Within DD-PBE0 on HSE06 geometries, Cu on Ti's site in anatase TiO2 [I41/amd] (charge 0, spin 3/2, about C2v symmetry, nucleus: O with 2 Ti at 1.90 to 1.94 Å and 1 Cu at 1.99 Å, 1.99 Å from the atom with the most spin, mean of 2 alike) (remark: a lower, rearranged state exists) is found to have a Fermi contact hyperfine coupling a_iso of ¹⁷O of -20.5 MHz, a ¹⁷O dipolar hyperfine coupling T (A∥ = a_iso + 2T) of -6.68 MHz, an oxygen-17 quadrupole coupling constant (QCC) of -3.84 MHz and a N↑ − N↓ in the atom's Voronoi cell of 0.130 electrons.

Within r2SCAN+rVV10//rev-vdW-DF2, SiH₄* → SiH₃* + H* on C49 TiSi₂(021) (Si-terminated, a < c < b setting) (remark: the same calculation in rev-vdW-DF2 missed its lab check) is found to have an activation energy from the adsorbed reactant of 0.06 eV and a transition-state energy referenced to the vapour-phase reactant of -0.16 eV.

Within r2SCAN+rVV10, t-KNbO₃(001) (space group P4mm) between VN(001) electrodes in short circuit (17 cation planes thick, ending in KO, rock-salt VN strained to fit the film, abrupt single-domain model, polarity named as it started) (remark: not checked against measurements; the film lost most of its polarization as it relaxed) is found to have an out-of-plane strain ε33 at the film's midplane (reference: bulk at the same in-plane lattice) of -0.8 %.

The reaction O-[C3H9Si]* + Mo(NtBu)2(NMe2)2 → O-Mo(NtBu)2(NMe2)* + [C3H9Si]NMe2 (Mo(NtBu)2(NMe2)2 = bis(tert-butylimido)bis(dimethylamido)molybdenum) at a full inhibitor layer of (dimethylamino)trimethylsilane (bound by SiMe3(NMe2) + H* → SiC3H9* + C2H7N; 2.7 per nm²), less one molecule per cell, on OH-terminated amorphous Al₂O₃ (7.2 OH nm⁻²) (surface cell area 1.11 nm²) was studied in r2SCAN+rVV10 (remark: one patch of a glass that a learned potential made; the slab has a lower form), where its net Bader charge of the reacting O atom at the TS equals -1.49 e, its net Bader charge of the reacting Si atom at the TS equals 2.97 e, its net Bader charge of the reacting Mo atom at the TS equals 2.34 e and its net Bader charge of the reacting N atom at the TS equals -1.39 e.

A substitutional N impurity at the O site in beta-gallium oxide (three-coordinate oxygen site adjoining two Ga-centered tetrahedra, defect charge +1, nitrogen displaced from the site on relaxation) was studied in PBEsol, where its on-site spring constant k_min of nitrogen in the most compliant direction equals 18.4 eV/Å², its on-site force constant of N along the intermediate principal axis equals 20.3 eV/Å² and its largest eigenvalue of the on-site force-constant matrix of N equals 20.5 eV/Å².

Within transition-state theory on r2SCAN+rVV10, the reaction HfCl4 → HfCl3* + Cl* at a full inhibitor layer of ethanethiol (bound by EtSH → C2H5S* + ½ H2; 6.3 per nm²) on bare Ru(0001) (1.57 nm² cell, gas at 10 Pa) (remark: not checked against measurements; a higher saddle may lie on the way; from a constrained structure, not a true saddle; the inhibitors move aside, over an unknown barrier; with estimated vibrations) is found to have a log10(ν / s⁻¹) of the reaction out of the adsorbed state at 250 °C of 12.0 and a log10 of the first-order rate constant for reaction of the adsorbed species, in s⁻¹, at 250 °C of -16.9.

an N vacancy in a stack of monoclinic HfO₂(001) sandwiched between TaN(001) electrodes (located in the electrode at a distance of 4.2 Å from interface #1, CN = 6 (Ta), areal concentration 7.5×10¹³ cm⁻²) was studied in PBEsol (remark: one site in one model; only its sign was checked against measurements), where its electron Schottky barrier shift (positive if the effective work function rises) equals -0.01 eV.

One NH3 molecule in densified amorphous SiO2 (at one cell's lowest site, centred 2.12 Å from the nearest atom of the undisturbed glass, closest contact N to Si 1.92 Å) was studied in r2SCAN on r2SCAN+rVV10 geometries (remark: not checked against measurements; the glass is a bond-switching model), where its dissolution energy (referenced to the free gas, negative if favorable) equals -0.34 eV.

Within ωB97X-D3(BJ), the gas-phase transition state leading from H₂O + Si(NH₂)(OSiH₃)₃ to NH₃ + Si(OH)(OSiH₃)₃ (singlet path; second reactant: a molecular model of an amino group on oxide; surface modeled: silicon oxynitride) is found to have a length of the forming Si–O bond of 2.30 angstrom and a Mayer bond order of the developing silicon–oxygen bond of 0.26.

the gas-phase dissociative electron attachment e⁻ + OCH2CF3 → CF3CH2⁻ + O (parent molecule: 2,2,2-trifluoroethoxyl radical) was studied in PBE0-D3(BJ)//ωB97X-D3(BJ) (remark: not checked against measurements), where its thermodynamic energy threshold E_thr at 0 K equals 2.60 eV.

the Al(C₂H₅)₃F* + IrF₅* → Al(C₂H₅)₂F* + Ir(C₂H₅)F₅* step on the (110) surface of IrAl with mixed Al/Ir termination was studied in r2SCAN+rVV10//rev-vdW-DF2 (remark: this method puts whole depositions too far uphill; a bond is so stretched that an adsorbate may be little more than its pieces), where its ΔE_rxn (species adsorbed separately) equals 0.28 eV.

gaseous TiF⁻ (triplet, anion of: titanium monofluoride) was studied in r2SCAN-D4//ωB97X-D3(BJ) (remark: the singlet is spin-contaminated, so the true gap is probably about twice this), where its electronic energy difference (singlet minus triplet) equals 0.38 eV.

A surface W atom (bonded to 10 W, and to S of the adsorbate; level with the adsorbate-free surface's top heavy atom) beside reacted MeSO3H (split into CH3O2S (on W) and OH (on W)) on bare W(110) slab (adsorbate coverage of 0.88 per nm²) was studied in r2SCAN ΔSCF on r2SCAN+rVV10 geometries (remark: its lab check passed, but had no case like this; other products may be lower), where its BE(W 4f7/2) relative to the Fermi edge with single-line experimental calibration equals 30.89 eV, its ΔEB(W 4f7/2) relative to the substrate line equals -0.50 eV, its initial-state contribution to the W 4f7/2 core-level shift relative to the substrate peak equals -0.39 eV and its ΔBE_final(W 4f7/2) vs. substrate peak equals -0.11 eV.

Within binary-encounter-Bethe (BEB) theory on Hartree-Fock orbitals with an ωB97M-V threshold, gaseous RuBr2(CO) (name: dibromo(carbonyl)ruthenium) (remark: not checked against measurements; Hartree-Fock's electronic state may differ from DFT's) is found to have a 10 eV total electron ionisation (EI) cross-section of 0.0503 Å², a 12 eV total electron ionisation (EI) cross-section of 0.587 Å², a 15 eV total electron ionisation (EI) cross-section of 2.64 Å², a 20 eV total electron ionisation (EI) cross-section of 5.91 Å², a 30 eV total electron ionisation (EI) cross-section of 10.3 Å² and a 50 eV total electron ionisation (EI) cross-section of 13.8 Å².

Fe on Si's site in beta-Si3N4 [P63/m] (charge -1, 5 unpaired electrons) was studied in HSE06 (remark: its small supercell probably lowers the symmetry), where its on-site spring constant k_min of iron in the most compliant direction equals 21.1 eV/Å², its on-site force constant of Fe along the intermediate principal axis equals 23.6 eV/Å² and its largest eigenvalue of the on-site force-constant matrix of Fe equals 27.9 eV/Å².

Within r2SCAN+rVV10, the reaction SiHCl3(g) → SiHCl2* + Cl* (dissociative adsorption) at two neighbouring top atoms (bare Si and bare Si) on Si(111) surface with all other surface sites capped by H (1.15 nm² supercell) (remark: this method missed its lab check on barriers) is found to have an activation energy from the adsorbed state of 0.33 eV, a TS energy vs. separated reactants of 0.00 eV, an Ea,rev of 2.53 eV and an overall energy barrier (largest rise from any state to a later one) of 0.33 eV.

hydrogen interstitial defect in amorphous In-Ga-Zn oxide of metal composition In:Ga:Zn = 5:1:3 (averaged over sites) was studied in r2SCAN (remark: a learned potential made the glass; not checked against measurements; some of its traps are shallow in r2SCAN, and may ionise in a larger cell), where its hydride-to-hydroxyl conversion energy at charge -1 with two electrons trapped beside the OH equals -0.49 eV.

the gas-phase protolysis IrF6 + N2H4 → Ir(NH2NH)F5 + HF was studied in PW6B95-D3(BJ)//ωB97X-D3(BJ) (remark: the same calculation in ωB97M-V missed its lab check on activation energies; strong spin-orbit coupling is left out), where its transition-state enthalpy relative to the free reactants at 298 K for the quartet pathway equals -49.5 kJ mol⁻¹.

Within ωB97M-V//ωB97X-D3(BJ), the removal of one chlorine atom from an isolated SbOCl₃ molecule to leave SbOCl₂ (remark: not checked against measurements) is found to have a BDE(0 K) of 2.57 eV.

Within ωB97M-V//PBE0-D3(BJ), the gas-phase reaction Bi(NEt2)3 + H2O → Bi(NEt2)2(OH) + HNEt2 (remark: not checked against measurements) is found to have an enthalpy change of the reaction at 298 K of -29.7 kJ mol⁻¹, a ΔG (298 K, 1 bar) of -43 kJ mol⁻¹, a ΔG (500 K, 1 bar) of -54 kJ mol⁻¹ and a ΔG (700 K, 1 bar) of -64 kJ mol⁻¹.

La,Ti-codoped polar orthorhombic (Pca2_1) Hf₀.₅Zr₀.₅O₂ with La on 6.25% and Ti on 3.12% of the cation sites and compensating vacancies on 1.56% of the O sites (stress-free, one Zr₁₅Hf₁₄La₂TiO₆₃ SQS, homogeneous ferroelectric reversal along the tetragonal-mediated path) was studied in r2SCAN+rVV10, where its average anion displacement relative to the cations equals 0.521 angstrom and its average effective charge carried by an anion during switching equals -1.96 e.

Within r2SCAN+rVV10//rev-vdW-DF2, the reaction HCl* → Cl* + H* on Si-terminated IrSi(011) (axes b < a < c) (remark: the same calculation in rev-vdW-DF2 missed its lab check) is found to have an activation energy from the adsorbed reactant of 0.08 eV and a transition-state energy referenced to the vapour-phase reactant of -0.31 eV.

A C atom (in CH3; bonded to 3 H, and to O of the surface) of reacted CH2 (turned into CH3 (with H from the slab, on O)) on surface-hydroxylated m-HfO₂(1̄11) (2.3 OH_t and 2.3 OH_br per nm²) (adsorbate coverage of 0.76 per nm²) was studied in r2SCAN+rVV10 (remark: other products may be lower), where its bond length d(C-H) equals 1.10 angstrom, its C–O bond length to the surface equals 1.41 angstrom and its vertical distance above the highest heavy atom of the adsorbate-free surface equals 1.2 angstrom.

A substitutional Cu impurity at the Ga site in α-gallium nitride (charge +1, spin 3/2, about C3v symmetry, nucleus: Ga with 4 N at 1.94 to 1.96 Å, 6.37 Å from the atom with the most spin, mean of 6 alike) was studied in DD-PBE0 on HSE06 geometries, where its N↑ − N↓ in the atom's Voronoi cell equals 0.001 electrons.

Within LAK on r2SCAN geometries, an O atom (bonded to 2 Ga; 3.86 Å from the defect) at an O vacancy holding one H (charge -1; as H on metal; the missing O was bonded to 1 In, 1 Ga and 1 Zn; nearest metals Zn at 1.5 Å, Ga at 2.0 Å, In at 2.8 Å, In at 3.2 Å and Ga at 3.3 Å) in amorphous InGaZnO₄ generated with a cooling rate of 270 K/ps (remark: such values missed their lab check; a learned potential made the glass; it may ionize in a larger cell; metals trap two of the electrons, and in HSE06 such forms are almost never as stable as charge +1) is found to have a C_Q (e²qQ/h) of ¹⁷O of -5.60 MHz.

Within r2SCAN+rVV10, Sr-doped tetragonal (P42/nmc) ZrO₂ with Sr on 3.12% of cation sites and compensating vacancies on 1.56% of O sites (polar-phase (001) in-plane lattice, ε∥ = -3%, this phase in its lowest-energy epitaxial orientation, single quasirandom Zr₃₁SrO₆₃ supercell) is found to have a Q_Bader(Sr), mean of 1.58 e, a Q_Bader(Zr), mean of 2.69 e and a Q_Bader(O), mean of -1.35 e.

Within HISS, Cl on O's site in amorphous In-Ga oxide (In:Ga = 2:1) (at an O site originally bonded to Ga at 1.86 Å, Ga at 1.94 Å, In at 2.26 Å) (remark: a learned potential made the glass; not checked against measurements; one site in one model) is found to have a reaction energy ΔE for V_O (charge 0) + ½Cl₂ → filled site (charge +1) with EF at the conduction band minimum (negative if favourable) of -2.70 eV and a reaction energy ΔE for V_O (charge +2) + ½Cl₂ → filled site (charge +1) with EF at the conduction band minimum (negative if favourable) of -1.47 eV.

Within HSE06 on r2SCAN+rVV10 geometries, calcium-doped TiO₂ anatase with interstitial hydrogen (1 Ca in place of Ti and 2 H_int in 8 formula units) (most favorable arrangement found, no external stress) (remark: the same calculation in r2SCAN+rVV10 missed its lab check; these methods wrongly put other TiO2 phases below rutile) is found to have an energy difference ΔE relative to the rutile structure of -78.1 meV per formula unit.

Cu₃Al [No. 59] (axes labelled so that a is shorter than b) was studied in PBEsol on rescaled r2SCAN geometries (remark: not checked against measurements), where its area-normalised bulk conductance in the ballistic limit ([001] direction, 300 K) equals 0.957 ×10¹⁵ S/m².

Within HSE06, a substitutional Mg impurity at the In site in zinc-blende indium antimonide (chemical potentials referenced to the elemental phases) (remark: an unsure finite-size correction; not checked against measurements) is found to have a formation energy (EF = Eg/2) of 0.07 eV, a favored charge state for the Fermi level at the gap center of -1 e and an energy of formation for net charge -1 with the electron chemical potential at the VBM of 0.25 eV.

Within r2SCAN, silver at the coincidence-lattice interface of copper (111) with the titanium-terminated (111) face of TiN (on the highest-compression Cu site, 1 solute per 0.66 nm², 4:3 surface-cell ratio, 30° in-plane rotation, TiN under -2.4% and -2.4% strain) (remark: not checked against measurements; an idealized interface, with no sites tried inside the TiN) is found to have a segregation energy from substitutional solution in bulk copper (negative when the solute is bound) of 0.00 eV.

The reaction CH3* → CH3(g) (desorption of a radical) at a surface Ga atom on otherwise clean GaAs(111)A-2×2 (with a bare neighbouring As atom, 1.66 nm² surface cell) was studied in HSE06-D3(BJ)//r2SCAN+rVV10 (remark: not checked against measurements), where its desorption energy (E_des) equals 1.40 eV.